{"formula": "(101)-oriented alpha-cristobalite SiO2 with 4.9 Q3 Si-OH surface sites per nm²", "case": "band of the symmetric N-C stretch of CH3 bonded to N (3 modes per cell) at the reacting site after the step Ge-O-H* + Hf(NMe2)4 → Ge-O-Hf(NMe2)3* + HNMe2 (earlier: GeCl4 binds at O-H and loses Cl as HCl, then H2O replaces the grafted group's Cl with OH, releasing HCl (three times)), in-plane cell area of 1.6 nm²", "xc": "r²SCAN+rVV10", "remark": "such values missed their lab check in r2SCAN+rVV10; the product may have lower forms", "harmonic wave number of the lowest-energy mode in the band [cm⁻¹]": 958, "maximum harmonic wavenumber among the band's modes [cm⁻¹]": 981}
{"formula": "otherwise H-terminated Si(001)-2×1", "case": "band of the bend of SiH bonded to three Si (2 modes per cell) at the reacting site after the step H2O(g) → OH* + H* (at the two atoms of one dimer (bare Si and bare Ge)), in-plane cell area of 2.4 nm²", "xc": "r²SCAN+rVV10", "remark": "the product may have lower forms", "harmonic wave number of the lowest-energy mode in the band [cm⁻¹]": 614, "maximum harmonic wavenumber among the band's modes [cm⁻¹]": 626}